Formula & Symmetry & Case & Functional & Remark & Result \\
\hline
H-terminated AlN(0001)-(2×2) with N adatoms & - & reaction SiH4(g) + H* → SiH3* + H2(g) (exchange with a surface group; the molecule's H atom bonds to the surface group's H atom, and the rest of the molecule stays on the surface) at a surface N adatom, 1.00 nm² surface cell & r2SCAN+rVV10 & not checked against measurements & ΔE‡ (from the adsorbed state) 2.66 eV; transition state energy with respect to the isolated reactants 2.41 eV; overall barrier height, largest energy difference between any state and a later, higher one, counting desorption 2.66 eV \\
Ir & Fm-3m & (211) surface & RPBE//rev-vdW-DF2 & not checked against measurements & surface formation energy 2.47 J m-2 \\
PPd$_{5}$Sn & No. 123 & structure optimized with r2SCAN & r2SCAN+SOC & - & resistivity–mean free path product for transport along a, constant-λ approximation 14.4 ×10⁻¹⁶ Ω m²; product of bulk resistivity and electron mean free path for current along c, with constant mean free path 14.5 ×10⁻¹⁶ Ω m²; ρλ product (constant mean free path, from the direction-averaged conductivity) 14.4 ×10⁻¹⁶ Ω m² \\
gas-phase reaction GaMe(OH)2 → Ga(OH)2 + Me & - & - & a collision-limit estimate on r2SCAN-D4//PBE0-D3(BJ) & not checked against measurements & log10 k$_{∞}$ (s⁻¹), upper bound, 200 °C -14.3; log10 k$_{∞}$ (s⁻¹), upper bound, 300 °C -8.7; log10 k$_{∞}$ (s⁻¹), upper bound, 400 °C -4.8 \\
one Cu atom on free-standing monolayer 1H-WS2 with two S vacancies, one in each face and as close as they can be & - & at the transition state for passing through & r2SCAN+rVV10 & - & atom-to-midplane distance of the sheet 0.00 Å; Q$_{B}$(Cu) -0.61 e; Hirshfeld-partitioned spin magnetization on Cu 0.04 μB; net spin magnetization 1 μB; shortest Cu–W interatomic distance 2.17 Å; sheet distortion energy (E$_{dist}$) 4.14 eV \\
amorphous-phase InGaZnO$_{4}$ & - & O atom (bonded to 2 In and 2 Zn; 3.87 Å from the defect) at an O vacancy holding one H (charge -1; as H on metal; the missing O was bonded to 1 In, 1 Ga and 1 Zn; nearest metals In at 1.9 Å, Ga at 2.1 Å, Zn at 2.1 Å, Ga at 2.8 Å and Ga at 3.2 Å) & r²SCAN & such values missed their lab check; a learned potential made the glass; it may ionize in a larger cell; metals trap two of the electrons, and in HSE06 such forms are almost never as stable as charge +1 & ¹⁷O quadrupolar coupling constant C_Q -1.86 MHz; electric field gradient asymmetry parameter 0.58 \\
non-crystalline In–Ga–Zn oxide with [In]:[Ga]:[Zn] = 1:1:4 & - & Ga atom (bonded to 4 O; 2.31 Å from the defect) at an O vacancy (charge +2; the missing O was bonded to 1 Ga and 3 Zn; nearest metals Zn at 1.8 Å, Zn at 2.3 Å, Zn at 2.3 Å, Ga at 2.3 Å and Ga at 3.2 Å) & LAK on r2SCAN geometries & such values missed their lab check; a learned potential made the glass; includes a lasting rearrangement of the glass & NQCC C_Q for Ga-71 26.9 MHz \\
gas-phase reaction S(NMe2)2 → S(NMe2) + NMe2 & - & - & PBE0-D3(BJ) & - & reactant S-N distance to the leaving group 1.671 Å; total Mayer-Wiberg bond order to the leaving ligand 0.96; relaxed bond stiffness (inverse compliance) of the bond being cleaved 341 N/m; atoms-in-molecules (AIM) charge on the leaving ligand in the reactant -0.46 e; vertical electronic dissociation energy (unrelaxed fragments) 216 kJ mol⁻¹ \\